Calculated properties

Sr2TeBr2 [R-3m], sheet, 1 layer thick by HSEsol+SOC -> computed electronic band gap 3.42 eV
MoO3 [P1], neutral oxygen vacancy defect (Vac_O) (site 3 of 12), 32-atom supercell, Mo-rich conditions by DFT (LDA) (remark: doubtful: it includes the strain energy of another functional's geometry) -> ΔEf 0.94 eV
(10-10)-oriented Ba2Ag surface [P-3m1], slab thickness = 4.1 Å by r²SCAN+SOC -> γ_surf 0.47 J/m²
VSnO2 [R-3m] by hybrid DFT (HSE06) -> computed electronic band gap 0.00 eV
(101)-oriented Ti4Pt5Zn surface [P4/mmm], slab thickness = 11.1 Å by hybrid DFT (HSE06) -> computed electronic band gap 0.00 eV
Pd2In [Pnma], (001) surface, 16.5 Å film by hybrid DFT (HSE06) -> density of states N(E) averaged over approximately EF ± 0.2 eV 0.305 states/eV per atom
AlB2-type NbB2, neutral carbon in an interstitial position (C_i), 24-site supercell by DFT (r2SCAN) -> maximum host-atom displacement Δr_max 0.193 Å
InGa2AlP4 [I-4], Si substituting for P, 1 in 16 by PET-OMat-S (machine-learned potential) -> substitutional energy 1.68 eV
In2Si2P3Br3, cadmium-for-indium substitution (Cd_In) in a sheet, 25% Cd doping by hybrid DFT (HSE06) (remark: doubtful: the k-mesh, or the interpolation on it, may be too coarse) -> work function Φ 6.02 eV
Y2LuAlO6 [R-3] by ωB97X -> computed max. energy gap near EF 10.87 eV, computed gap between the highest occupied and lowest unoccupied levels 10.87 eV
WTi2C2Si [P3m1], neutral hydrogen in an interstitial position (H_i), 48-site supercell by r²SCAN+D3(BJ)+SOC -> density of states N(E) averaged over approximately EF ± 0.4 eV 0.372 states/eV per atom
(10-10)-oriented AuCoS2 surface [R-3m], slab thickness = 3.8 Å by DFT-PBEsol -> largest on-site spin moment 0.463 μB